The point defect Vac_O in Sr3Al3Ge2SbO14 in P321 (Wyckoff 2d, x = 1/3, y = 2/3, z = 0.82) was studied in DD-RSH-CAM (remark: further charges may be stable), where its transition level above valence band (+2/0) equals 3.95 eV and its transition level below conduction band (+2/0) equals 3.65 eV.